First-principles data

## C26H18Cl6FeN10S2 (#2)
r²SCAN+rVV10 results
energy above the convex hull: 353 meV atom⁻¹
energy of cohesion: 4.92 eV atom⁻¹
density: 1.81 g/cm^3